Simulation summary

1. NbScB4 (Immm): r2SCAN plasma energy (a) 4.2 eV, plasma energy (b) 4.3 eV, plasma energy (c) 4.2 eV
2. Cu3SbSe4 (I-42m): r2SCAN plasma energy 1.8 eV, root mean square Fermi speed 0.34 ×10⁶ m/s, coupling weighted logarithmic mean phonon energy 11 meV, coupling weighted root mean square phonon energy 14 meV, lambda times mean square phonon energy 42 meV², phonon energy below which half of lambda lies 9.4 meV
3. In2Ir2Sr (I4/mmm): PBEsol with spin–orbit coupling plasma energy (a) 3.5 eV, plasma energy (c) 4.5 eV
4. ZnPdCaSi2 (I-4m2): r2SCAN plasma energy (a) 5.1 eV, plasma energy (c) 5.5 eV
5. IrCo3 (Imm2): PBEsol plasma energy (carriers by spin, majority) 3.0 eV, electron phonon coupling lambda (carriers by spin, majority) 0.24, transport electron phonon coupling (carriers by spin, majority) 0.26, plasma energy (carriers by spin, minority) 3.9 eV, states at Fermi level (carriers by spin, minority) 0.63 per eV per atom, electron phonon coupling lambda (carriers by spin, minority) 0.49